Relaxed structures from a DFT study of these cases:
- an N vacancy with added 2 H near the interface of Al2O3 on GaN(0001)
- an N vacancy near the interface of Al2O3 on GaN(0001)

They can include metastable forms and reference structures, such as a clean host or a free molecule. Learned potentials proposed many of the starting structures, and made any amorphous part.

A periodic cell (Al52Ga75H6N74O79, charge +3), relaxed in r2SCAN:
286
Lattice="11.4785 0 0 -0.4415 11.47 0 -0.3313 -0.3754 23.6772" pbc="T T T"
N 0.793 10.103 0.033
N 8.73 2.497 0.107
N 2.531 4.032 0.071
N 10.923 4.807 0.114
N 6.542 0.185 0.222
N 0.327 1.714 0.18
N 6.976 8.545 0.179
N 3.909 9.367 0.19
N 1.687 7.081 0.265
N 10.036 7.846 0.301
N 9.158 10.902 0.28
N 4.772 6.307 0.44
H 7.836 5.659 0.507
Ga 5.137 1.471 0.687
Ga 2.152 2.207 0.707
Ga 2.543 10.649 0.749
Ga 10.48 3.019 0.796
Ga 7.286 3.546 0.803
Ga 4.291 4.453 0.798
Ga 1.239 5.259 0.814
Ga 10.973 11.359 0.804
Ga 8.306 0.721 0.863
Ga 9.759 6.081 0.937
Ga 3.417 7.653 0.938
Ga 0.355 8.397 0.853
Ga 8.697 9.12 0.924
Ga 5.657 9.856 0.851
Ga 6.531 6.879 0.972
N 5.189 1.462 2.659
N 2.114 2.222 2.665
N 10.503 2.99 2.726
N 7.396 3.748 2.701
N 4.306 4.507 2.736
N 1.224 5.281 2.744
N 2.545 10.639 2.704
N 10.957 11.391 2.735
N 8.29 0.712 2.776
N 9.62 6.032 2.808
N 6.54 6.812 2.845
N 3.423 7.593 2.831
N 0.348 8.347 2.774
N 8.724 9.111 2.826
N 5.651 9.87 2.772
Ga 6.51 0.205 3.391
Ga 3.429 0.952 3.357
Ga 0.363 1.707 3.376
Ga 8.747 2.485 3.412
Ga 5.617 3.224 3.384
Ga 2.541 3.988 3.389
Ga 10.963 4.745 3.44
Ga 7.85 5.511 3.434
Ga 4.739 6.285 3.431
Ga 1.653 7.059 3.443
Ga 3.869 9.393 3.424
Ga 0.801 10.134 3.421
Ga 9.191 10.909 3.425
Ga 10.065 7.847 3.45
Ga 6.966 8.621 3.48
N 6.522 0.194 5.322
N 3.428 0.948 5.301
N 0.352 1.703 5.317
N 8.745 2.48 5.338
N 5.647 3.234 5.312
N 2.541 3.994 5.327
N 7.856 5.521 5.347
N 4.758 6.299 5.35
N 3.871 9.375 5.35
N 0.788 10.117 5.35
N 10.949 4.756 5.363
N 1.659 7.051 5.367
N 10.065 7.821 5.368
N 6.972 8.607 5.388
N 9.19 10.894 5.353
Ga -0.081 -0.073 6.011
Ga 8.293 0.688 5.984
Ga 5.187 1.452 5.971
Ga 2.107 2.209 5.989
Ga 10.518 2.966 6.006
Ga 7.411 3.74 5.987
Ga 4.313 4.505 5.96
Ga 1.232 5.268 6.023
Ga 9.621 6.034 6.003
Ga 6.534 6.807 5.986
Ga 3.429 7.584 5.984
Ga 0.35 8.338 6.02
Ga 8.753 9.111 6.014
Ga 5.635 9.889 5.998
Ga 2.544 10.645 5.998
N 8.3 0.674 7.919
N 5.18 1.452 7.902
N 2.102 2.203 7.935
N 10.526 2.954 7.948
N 7.419 3.741 7.914
N 4.318 4.513 7.884
N 9.614 6.027 7.932
N 6.547 6.818 7.911
N 3.431 7.582 7.915
N 8.773 9.101 7.943
N 5.637 9.889 7.926
N 2.535 10.636 7.932
N -0.069 -0.09 7.954
N 1.225 5.264 7.974
N 0.353 8.322 7.955
Ga 5.639 3.234 8.518
Ga 4.771 6.305 8.5
Ga 6.985 8.621 8.53
Ga 6.522 0.209 8.567
Ga 3.426 0.937 8.593
Ga 0.359 1.671 8.639
Ga 8.744 2.454 8.551
Ga 2.577 3.975 8.554
Ga 10.91 4.751 8.589
Ga 7.847 5.531 8.569
Ga 1.682 7.063 8.588
Ga 10.073 7.796 8.6
Ga 3.866 9.373 8.555
Ga 0.795 10.093 8.628
Ga 9.201 10.89 8.595
N 5.638 3.249 10.435
N 4.784 6.32 10.414
N 6.506 0.249 10.504
N 3.405 0.928 10.54
N 8.748 2.456 10.477
N 2.608 3.968 10.505
N 7.82 5.532 10.519
N 10.078 7.759 10.542
N 6.999 8.662 10.453
N 3.86 9.382 10.488
N 9.223 10.895 10.535
N 0.358 1.636 10.626
N 10.885 4.745 10.552
N 1.704 7.033 10.561
N 0.807 10.027 10.584
Ga 7.4 3.72 11.044
Ga 1.236 5.216 10.983
Ga 5.647 9.922 11.048
Ga 10.485 2.928 11.123
Ga 4.383 4.555 11.057
Ga 6.515 6.864 11.063
Ga 3.494 7.591 11.079
Ga 8.781 9.116 11.087
Ga 8.291 0.678 11.181
Ga 5.161 1.508 11.153
Ga 2.131 2.212 11.209
Ga 0.348 8.245 11.243
Ga 2.543 10.619 11.207
Ga 9.544 6.022 11.253
Ga -0.505 11.278 11.302
H 8.341 0.663 12.718
O 1.137 5.02 12.811
O 6.578 7.37 12.831
O 4.834 1.855 12.941
O 7.325 3.352 12.862
O 4.789 4.754 12.901
O 3.888 7.502 12.88
O 9.076 8.972 12.918
O 5.367 9.997 12.864
O 1.82 2.444 13.058
O 10.406 2.986 13.057
O 9.038 6.138 13.103
O -0.248 10.714 13.099
O 2.566 10.86 13.093
O 0.241 7.868 13.153
Al 8.143 7.671 13.628
Al 5.609 3.267 13.696
Al 8.745 2.855 13.836
Al 0.501 3.599 13.757
Al 5.295 8.383 13.776
Al 4.045 6.053 13.885
Al 0.864 6.383 13.883
Al 4.197 10.91 13.886
Al 10.574 9.198 14.046
Al 1.14 11.146 14.289
Al 2.79 2.395 14.544
O 2.438 6.192 14.735
O 8.662 1.321 14.777
O -0.277 5.237 14.763
Al 9.369 5.725 14.848
O 6.97 8.61 14.838
O 4.079 3.575 14.941
O 4.238 9.418 14.929
O 5.526 0.441 15.028
O 8.997 3.998 15.123
O 5.077 6.833 15.063
O 9.679 7.613 15.073
O 0.413 0.797 15.163
O 6.632 2.941 15.197
O 0.736 9.649 15.235
O 9.454 10.219 15.228
O 3.01 0.765 15.259
Al 10.147 0.472 15.362
O 1.305 3.183 15.392
Al 7.018 1.155 15.587
O 7.563 5.931 15.619
Al 7.958 9.626 15.929
Al 6.519 7.299 16.071
Al 7.489 4.196 16.174
Al 4.49 0.823 16.48
Al -0.107 4.964 16.538
Al 2.434 6.49 16.465
Al 0.598 1.934 16.628
Al 4.313 3.944 16.631
Al 4.062 9.162 16.605
O 7.238 11.067 16.56
O 10.334 1.337 16.888
O 9.789 5.796 16.895
Al 9.65 7.595 16.942
O 2.581 8.208 16.853
Al 1.004 9.15 16.882
O 0.805 6.344 16.954
O 7.994 8.248 17.066
O 6.131 1.426 17.219
O 5.9 4.518 17.204
O 3.812 2.376 17.259
O 5.345 8.073 17.3
O 3.272 5.222 17.407
O 10.812 8.854 17.428
O -0.096 3.494 17.522
O 3.958 10.734 17.46
O 8.487 3.782 17.708
Al 9.551 2.42 18.005
Al 7.125 0.333 18.072
O 1.525 1.385 18.139
Al 9.118 5.347 18.536
O 1.57 9.857 18.499
O 8.462 1.167 18.768
Al 3.161 2.253 18.872
Al 5.928 4.513 18.938
O 9.685 7.178 18.971
Al 5.101 7.726 18.978
Al 10.263 9.286 19.081
Al 1.509 -0.045 19.235
Al 2.829 5.276 19.232
O 2.079 3.652 19.305
Al 4.071 10.632 19.346
O 5.895 10.737 19.253
O -0.65 11.007 19.301
Al 0.253 3.447 19.39
O 4.69 6.017 19.41
O 3.75 8.767 19.45
O 8.674 10.084 19.39
O 10.517 2.179 19.537
O 10.655 4.927 19.486
O 7.494 5.235 19.473
O 1.656 6.623 19.467
O 3.392 0.603 19.62
Al 1.925 8.428 19.647
Al 9.83 0.477 19.678
O 4.826 3.338 19.668
Al -0.22 6.655 19.792
Al 7.103 9.645 19.885
O 6.482 8.035 19.976
O 0.091 8.491 20.073
O 1.57 -0.288 21.143
O 3.086 5.107 21.227
Al 7.646 5.144 21.22
Al 4.614 5.895 21.202
O 6.718 2.091 21.323
O 0.537 3.636 21.322
O 3.965 10.591 21.325
O 9.284 0.618 21.423
Al 5.234 2.946 21.522
O 2.019 8.622 21.473
O 3.429 2.301 21.561
O 8.894 3.92 21.599
O 5.936 4.815 21.626
O 10.777 6.325 21.554
Al 3.17 0.455 21.66
O 7.241 9.691 21.661
O 7.999 6.796 21.801
O 4.816 7.55 21.798
O 10.011 9.232 21.766
Al 0.462 9.58 21.762
Al 8.323 2.128 21.888
Al 2.248 3.65 21.86
Al 10.599 4.543 21.89
Al 6.625 8.019 21.936
Al 3.642 8.973 22.009
Al 8.756 10.46 22.14
Al 9.624 7.508 22.151
H -0.025 1.316 22.836
H 6.236 -0.23 22.878
H 1.393 6.758 22.923
H 4.419 6.194 23.148
N 3.089 0.529 23.64
N 5.262 2.899 23.653

A periodic cell (Al52Ga75H6N74O79, charge +3), relaxed in r2SCAN:
286
Lattice="11.4785 0 0 -0.4415 11.47 0 -0.3313 -0.3754 23.6772" pbc="T T T"
N 0.789 10.118 0.018
N 8.732 2.469 0.1
N 2.538 4.002 0.051
N 10.944 4.79 0.072
N 6.536 0.208 0.209
N 0.315 1.709 0.175
N 4.715 6.271 0.175
N 1.646 7.07 0.227
N 6.963 8.576 0.156
N 3.896 9.376 0.169
H 7.852 5.533 0.256
N 10.045 7.87 0.286
N 9.156 10.882 0.265
Ga 5.094 1.457 0.679
Ga 2.141 2.199 0.696
Ga 2.533 10.645 0.737
Ga 10.478 3.015 0.787
Ga 7.224 3.353 0.832
Ga 4.289 4.467 0.78
Ga 1.271 5.226 0.777
Ga 3.403 7.613 0.815
Ga 0.37 8.431 0.835
Ga 5.63 9.903 0.824
Ga 10.964 11.358 0.794
Ga 8.316 0.687 0.854
Ga 8.685 9.108 0.92
Ga 10.022 6.144 0.983
Ga 6.213 7.072 0.963
N 5.178 1.454 2.656
N 2.105 2.211 2.659
N 10.496 2.985 2.719
N 7.386 3.732 2.685
N 4.294 4.5 2.722
N 1.213 5.272 2.717
N 3.426 7.572 2.743
N 5.644 9.867 2.75
N 2.536 10.63 2.694
N 10.948 11.385 2.728
N 8.282 0.704 2.768
N 9.624 6.032 2.791
N 6.51 6.808 2.777
N 0.344 8.343 2.757
N 8.718 9.105 2.821
Ga 6.5 0.2 3.388
Ga 3.418 0.942 3.355
Ga 0.356 1.698 3.372
Ga 8.746 2.474 3.413
Ga 5.597 3.217 3.383
Ga 2.53 3.976 3.377
Ga 10.965 4.727 3.445
Ga 7.836 5.508 3.376
Ga 4.707 6.268 3.418
Ga 1.659 7.053 3.408
Ga 3.857 9.371 3.387
Ga 0.795 10.13 3.415
Ga 9.184 10.905 3.424
Ga 10.063 7.857 3.456
Ga 6.96 8.625 3.466
N 6.514 0.188 5.316
N 3.42 0.942 5.298
N 0.342 1.698 5.313
N 8.737 2.476 5.335
N 5.638 3.23 5.305
N 2.532 3.99 5.316
N 7.845 5.523 5.296
N 4.75 6.295 5.33
N 1.657 7.047 5.337
N 3.863 9.362 5.32
N 0.779 10.111 5.342
N 10.941 4.752 5.359
N 10.059 7.818 5.365
N 6.963 8.599 5.37
N 9.181 10.89 5.35
Ga 11.39 -0.079 6.012
Ga 8.282 0.683 5.988
Ga 5.179 1.446 5.97
Ga 2.099 2.204 5.988
Ga 10.51 2.96 6.008
Ga 7.403 3.743 5.974
Ga 4.303 4.501 5.955
Ga 1.227 5.268 6.016
Ga 9.607 6.029 5.992
Ga 6.526 6.801 5.973
Ga 3.421 7.58 5.976
Ga 0.349 8.331 6.014
Ga 8.744 9.108 6.013
Ga 5.622 9.881 5.988
Ga 2.539 10.636 5.989
N 8.29 0.672 7.921
N 5.173 1.451 7.898
N 2.094 2.201 7.932
N 10.518 2.953 7.946
N 7.412 3.743 7.902
N 4.311 4.513 7.877
N 9.604 6.023 7.92
N 6.54 6.815 7.897
N 3.424 7.578 7.905
N 0.347 8.316 7.948
N 8.763 9.097 7.939
N 5.629 9.886 7.916
N 2.53 10.63 7.923
N -0.077 -0.094 7.95
N 1.217 5.264 7.964
Ga 5.632 3.234 8.516
Ga 4.766 6.304 8.5
Ga 6.975 8.619 8.532
Ga 6.51 0.207 8.574
Ga 3.419 0.932 8.591
Ga 0.349 1.668 8.639
Ga 8.736 2.454 8.553
Ga 2.57 3.976 8.553
Ga 10.904 4.751 8.59
Ga 7.84 5.53 8.572
Ga 1.677 7.06 8.592
Ga 10.066 7.792 8.6
Ga 3.859 9.368 8.556
Ga 0.789 10.088 8.628
Ga 9.194 10.887 8.599
N 5.631 3.251 10.432
N 4.781 6.323 10.412
N 6.49 0.252 10.511
N 3.397 0.923 10.535
N 8.742 2.455 10.477
N 2.604 3.972 10.501
N 7.814 5.534 10.52
N 10.071 7.757 10.541
N 6.99 8.664 10.454
N 3.854 9.378 10.486
N 9.216 10.893 10.536
N 0.346 1.635 10.62
N 10.88 4.746 10.553
N 1.701 7.032 10.561
N 0.8 10.024 10.582
Ga 7.394 3.72 11.046
Ga 1.231 5.217 10.996
Ga 10.479 2.928 11.134
Ga 4.378 4.558 11.066
Ga 6.51 6.866 11.075
Ga 3.491 7.59 11.092
Ga 8.774 9.114 11.096
Ga 5.636 9.922 11.062
Ga 8.28 0.676 11.187
Ga 5.141 1.517 11.168
Ga 2.122 2.21 11.195
Ga 2.537 10.613 11.211
Ga 9.539 6.022 11.265
Ga 0.342 8.241 11.251
Ga -0.51 11.276 11.308
H 8.325 0.643 12.721
O 1.141 5.027 12.824
O 6.584 7.379 12.838
O 4.768 1.925 12.943
O 7.321 3.351 12.86
O 4.798 4.781 12.901
O 3.888 7.506 12.891
O 9.079 8.973 12.923
O 5.351 9.993 12.876
O 1.818 2.436 13.032
O 10.407 2.998 13.066
O 9.039 6.139 13.115
O -0.245 10.719 13.104
O 2.564 10.838 13.092
O 0.238 7.861 13.153
Al 8.146 7.676 13.648
Al 5.609 3.297 13.711
Al 0.519 3.593 13.766
Al 5.302 8.382 13.798
Al 8.741 2.877 13.855
Al 4.047 6.061 13.906
Al 0.872 6.388 13.907
Al 4.179 10.889 13.921
Al 10.58 9.202 14.058
Al 1.145 11.134 14.305
Al 2.848 2.38 14.482
O 8.673 1.328 14.768
O -0.267 5.241 14.789
O 2.447 6.197 14.758
O 4.097 3.593 14.944
Al 9.37 5.73 14.868
O 6.975 8.616 14.853
O 5.541 0.456 15.005
O 4.254 9.416 14.963
O 8.984 4.017 15.138
O 5.086 6.848 15.075
O 9.671 7.622 15.082
O 3.046 0.747 15.225
O 0.441 0.778 15.198
O 6.647 2.955 15.194
O 0.737 9.618 15.231
O 9.462 10.24 15.232
Al 10.166 0.497 15.371
O 1.358 3.159 15.354
Al 7.029 1.166 15.575
O 7.564 5.95 15.653
Al 7.967 9.642 15.931
Al 6.515 7.315 16.111
Al 7.469 4.213 16.205
Al 4.503 0.836 16.475
Al 2.451 6.502 16.496
Al 0.637 1.987 16.624
Al 4.288 3.955 16.648
Al -0.089 5.052 16.571
Al 4.093 9.163 16.646
O 7.249 11.084 16.558
O 10.349 1.442 16.856
O 9.792 5.818 16.921
O 0.779 6.494 16.904
O 2.618 8.217 16.88
Al 1.003 9.094 16.878
Al 9.644 7.614 16.957
O 8 8.279 17.084
O 6.14 1.442 17.202
O 5.88 4.523 17.226
O 3.806 2.371 17.257
O 3.221 5.202 17.426
O 5.354 8.068 17.356
O 10.795 8.881 17.431
O 0.022 3.583 17.527
O 3.982 10.752 17.464
O 8.502 3.808 17.718
Al 9.521 2.431 18.013
Al 7.122 0.349 18.064
O 1.52 1.441 18.166
O 1.565 9.86 18.484
Al 9.109 5.36 18.559
O 8.468 1.167 18.763
Al 3.218 2.294 18.904
Al 5.823 4.636 18.977
O 9.693 7.176 18.995
Al 5.082 7.681 19.053
Al 10.284 9.322 19.08
Al 1.53 -0.023 19.211
Al 4.09 10.65 19.345
O 5.91 10.762 19.254
O -0.634 11.039 19.289
Al 0.297 3.446 19.372
O 2.131 3.677 19.408
Al 2.925 5.32 19.361
O 4.662 6.008 19.417
O 8.697 10.11 19.406
O 10.514 2.21 19.513
O 10.646 4.919 19.546
O 7.466 5.261 19.459
O 1.66 6.629 19.482
O 3.757 8.801 19.472
O 3.398 0.61 19.609
Al 1.939 8.44 19.641
Al 9.847 0.499 19.675
O 4.819 3.32 19.651
Al -0.206 6.669 19.803
Al 7.117 9.656 19.856
O 6.518 8.047 19.962
O 0.097 8.512 20.073
O 1.573 -0.275 21.134
Al 7.59 5.165 21.189
O 6.703 2.066 21.335
O 0.519 3.597 21.328
O 3.088 5.126 21.311
O 3.984 10.631 21.331
O 9.301 0.638 21.422
Al 5.231 2.955 21.471
O 2.023 8.642 21.472
Al 3.17 0.464 21.644
O 3.441 2.293 21.56
O 8.85 3.941 21.611
O 10.788 6.344 21.566
O 7.243 9.714 21.644
O 5.913 4.798 21.657
Al 0.467 9.591 21.739
Al 2.24 3.634 21.816
Al 10.585 4.547 21.807
O 7.985 6.796 21.818
O 4.834 7.635 21.773
O 10.012 9.239 21.761
Al 8.311 2.127 21.874
Al 6.616 8.043 21.879
Al 4.51 5.893 21.973
Al 3.655 9.006 21.974
Al 9.614 7.516 22.129
Al 8.759 10.467 22.116
H -0.035 1.317 22.83
H 6.226 -0.198 22.863
H 1.316 6.734 22.883
N 3.067 0.519 23.634
H 8.013 4.695 23.577
N 5.233 2.87 23.66

A periodic cell (Al52Ga75H6N74O79, charge +3), relaxed in r2SCAN:
286
Lattice="11.4785 0 0 -0.4415 11.47 0 -0.3313 -0.3754 23.6772" pbc="T T T"
N 10.9 4.799 0.003
N 0.794 10.101 0.029
N 8.726 2.502 0.068
N 2.528 4.01 0.074
N 6.544 0.192 0.211
N 0.333 1.695 0.167
N 4.751 6.273 0.189
N 1.671 7.068 0.23
N 6.972 8.556 0.159
N 3.903 9.374 0.177
N 10.035 7.843 0.295
N 9.154 10.892 0.278
H 7.945 5.49 0.448
Ga 5.137 1.479 0.685
Ga 2.157 2.196 0.709
Ga 2.543 10.642 0.748
Ga 10.506 3.006 0.762
Ga 7.283 3.588 0.794
Ga 4.293 4.477 0.785
Ga 1.225 5.245 0.774
Ga 3.444 7.601 0.831
Ga 0.36 8.39 0.844
Ga 5.645 9.866 0.838
Ga 10.974 11.347 0.802
Ga 8.303 0.708 0.868
Ga 9.749 6.068 0.906
Ga 6.383 6.923 0.917
Ga 8.688 9.101 0.922
N 5.187 1.456 2.656
N 2.111 2.21 2.663
N 10.501 2.986 2.693
N 7.395 3.739 2.693
N 4.303 4.501 2.722
N 1.212 5.271 2.709
N 2.542 10.632 2.701
N 10.954 11.385 2.731
N 8.289 0.708 2.77
N 9.62 6.025 2.781
N 6.524 6.803 2.782
N 3.432 7.572 2.753
N 0.351 8.342 2.763
N 8.723 9.102 2.821
N 5.65 9.866 2.758
Ga 6.504 0.2 3.387
Ga 3.428 0.943 3.356
Ga 0.359 1.702 3.368
Ga 8.747 2.484 3.401
Ga 5.614 3.218 3.375
Ga 2.535 3.982 3.369
Ga 10.958 4.741 3.423
Ga 7.844 5.511 3.4
Ga 4.729 6.276 3.408
Ga 1.664 7.051 3.405
Ga 10.068 7.837 3.436
Ga 3.864 9.37 3.391
Ga 0.8 10.127 3.416
Ga 9.189 10.901 3.421
Ga 6.961 8.61 3.458
N 6.519 0.189 5.317
N 3.426 0.944 5.298
N 0.347 1.7 5.309
N 8.744 2.478 5.327
N 5.643 3.231 5.303
N 2.537 3.992 5.311
N 10.945 4.752 5.346
N 7.85 5.523 5.317
N 4.756 6.297 5.328
N 1.662 7.046 5.337
N 3.867 9.364 5.324
N 0.785 10.113 5.344
N 9.187 10.89 5.348
N 10.064 7.816 5.355
N 6.967 8.598 5.368
Ga 4.308 4.503 5.948
Ga -0.084 -0.076 6.008
Ga 8.289 0.685 5.98
Ga 5.184 1.449 5.968
Ga 2.104 2.207 5.983
Ga 10.515 2.964 6.001
Ga 7.408 3.742 5.972
Ga 1.23 5.267 6.008
Ga 9.615 6.03 5.989
Ga 6.529 6.803 5.975
Ga 3.427 7.579 5.972
Ga 0.351 8.331 6.007
Ga 8.749 9.104 6.003
Ga 5.629 9.88 5.985
Ga 2.545 10.637 5.99
N 8.296 0.673 7.916
N 5.177 1.452 7.9
N 2.099 2.203 7.93
N 10.523 2.954 7.943
N 7.417 3.743 7.901
N 4.314 4.514 7.874
N 9.611 6.026 7.92
N 6.543 6.817 7.9
N 3.428 7.581 7.905
N 0.351 8.32 7.945
N 8.769 9.098 7.934
N 5.633 9.885 7.915
N 2.535 10.634 7.926
N -0.071 -0.09 7.951
N 1.222 5.264 7.962
Ga 8.74 2.455 8.546
Ga 5.636 3.237 8.511
Ga 4.768 6.304 8.497
Ga 6.981 8.619 8.527
Ga 6.516 0.206 8.566
Ga 3.422 0.936 8.593
Ga 0.357 1.672 8.639
Ga 2.574 3.976 8.551
Ga 10.908 4.752 8.584
Ga 7.845 5.531 8.565
Ga 1.681 7.063 8.584
Ga 10.07 7.794 8.595
Ga 3.863 9.37 8.556
Ga 0.794 10.091 8.625
Ga 9.198 10.888 8.592
N 5.636 3.255 10.427
N 4.783 6.323 10.412
N 6.499 0.247 10.505
N 3.398 0.931 10.543
N 8.743 2.457 10.472
N 2.605 3.972 10.505
N 10.883 4.749 10.55
N 7.819 5.535 10.515
N 10.075 7.76 10.54
N 6.997 8.662 10.451
N 3.856 9.381 10.492
N 9.221 10.895 10.533
N 0.355 1.642 10.628
N 1.702 7.037 10.558
N 0.806 10.031 10.585
Ga 7.396 3.723 11.042
Ga 1.233 5.221 10.986
Ga 10.479 2.931 11.124
Ga 4.381 4.558 11.063
Ga 6.515 6.865 11.067
Ga 3.493 7.589 11.09
Ga 8.779 9.116 11.091
Ga 5.644 9.919 11.054
Ga 8.286 0.679 11.179
Ga 5.156 1.517 11.156
Ga 2.127 2.218 11.219
Ga 0.345 8.248 11.243
Ga 2.542 10.622 11.216
Ga 9.541 6.023 11.259
Ga -0.508 11.283 11.302
H 8.334 0.661 12.715
O 1.14 5.04 12.817
O 6.587 7.369 12.835
O 4.819 1.898 12.93
O 7.32 3.366 12.862
O 4.778 4.768 12.906
O 3.881 7.493 12.893
O 9.079 8.975 12.923
O 5.368 9.972 12.873
O 1.805 2.461 13.073
O 10.393 3.003 13.057
O 9.038 6.137 13.113
O -0.247 10.735 13.105
O 2.572 10.863 13.109
O 0.24 7.884 13.156
Al 8.148 7.672 13.642
Al 5.601 3.288 13.7
Al 8.733 2.869 13.844
Al 0.484 3.622 13.759
Al 5.303 8.356 13.794
Al 4.027 6.048 13.912
Al 0.864 6.402 13.893
Al 4.2 10.863 13.902
Al 10.578 9.215 14.049
Al 1.137 11.171 14.303
Al 2.773 2.423 14.563
O 8.651 1.326 14.776
O -0.282 5.251 14.763
O 2.424 6.207 14.77
Al 9.359 5.722 14.867
O 6.976 8.597 14.858
O 5.498 0.448 15.015
O 4.063 3.6 14.957
O 4.251 9.396 14.957
O 8.988 3.997 15.14
O 5.084 6.829 15.07
O 9.672 7.61 15.087
O 0.401 0.811 15.185
O 6.623 2.951 15.196
O 0.737 9.665 15.237
O 9.456 10.227 15.236
O 2.976 0.794 15.283
Al 10.134 0.485 15.375
O 1.271 3.213 15.409
Al 6.998 1.157 15.571
O 7.562 5.931 15.653
Al 7.966 9.619 15.94
Al 6.511 7.294 16.108
Al 7.471 4.195 16.206
Al 4.471 0.834 16.483
Al -0.091 4.959 16.531
Al 2.424 6.48 16.515
O 7.234 11.068 16.548
Al 0.588 1.954 16.648
Al 4.076 9.143 16.641
Al 4.303 3.956 16.656
O 10.322 1.357 16.903
O 9.799 5.775 16.906
O 2.575 8.209 16.88
Al 1.013 9.165 16.881
O 0.786 6.349 16.99
Al 9.655 7.577 16.959
O 8.008 8.255 17.093
O 6.122 1.428 17.202
O 5.896 4.51 17.237
O 3.799 2.379 17.278
O 5.343 8.052 17.349
O 3.263 5.216 17.431
O 10.819 8.848 17.426
O 3.966 10.738 17.456
O -0.105 3.523 17.561
O 8.494 3.785 17.727
Al 9.534 2.424 18.027
Al 7.114 0.337 18.054
O 1.463 1.483 18.218
O 1.57 9.897 18.488
Al 9.134 5.326 18.555
O 8.447 1.159 18.776
Al 3.276 2.329 18.95
Al 5.831 4.627 18.984
O 9.715 7.107 18.971
Al 5.081 7.677 19.052
Al 10.315 9.342 19.059
Al 1.538 0.004 19.24
O 5.912 10.74 19.242
Al 4.088 10.647 19.338
O -0.625 11.043 19.296
Al 0.332 3.355 19.369
O 2.142 3.697 19.366
Al 2.936 5.327 19.359
O 4.679 6.002 19.424
O 8.708 10.084 19.365
O 7.491 5.225 19.475
O 1.684 6.639 19.498
O 3.755 8.8 19.451
O 3.402 0.619 19.601
O 10.478 2.188 19.568
Al 1.945 8.453 19.636
Al 9.832 0.468 19.655
O 4.826 3.32 19.669
O 10.645 4.859 19.659
Al -0.176 6.676 19.774
Al 7.129 9.635 19.835
O 6.519 8.032 19.962
O 0.104 8.514 20.045
O 1.579 -0.263 21.147
Al 7.525 5.277 21.193
O 6.668 2.041 21.293
O 0.576 3.537 21.325
O 3.095 5.117 21.318
O 3.984 10.628 21.323
O 9.285 0.565 21.408
Al 5.224 2.968 21.515
O 2.026 8.657 21.465
O 3.448 2.292 21.558
O 10.852 6.397 21.556
O 7.248 9.719 21.625
Al 3.181 0.462 21.668
O 8.819 4.014 21.7
Al 10.719 4.608 21.707
O 5.902 4.817 21.657
O 8.008 6.847 21.801
O 4.828 7.645 21.766
O 10.035 9.236 21.759
Al 0.48 9.598 21.759
Al 8.226 1.912 21.89
Al 2.269 3.629 21.864
Al 6.607 8.069 21.9
Al 4.495 5.908 22
Al 3.652 9.012 21.992
Al 9.648 7.523 22.149
Al 8.768 10.421 22.142
H 8.821 4.013 22.684
H 0.002 1.302 22.822
H 6.221 -0.232 22.867
H 1.343 6.746 22.888
N 3.093 0.524 23.643
N 5.264 2.897 23.649
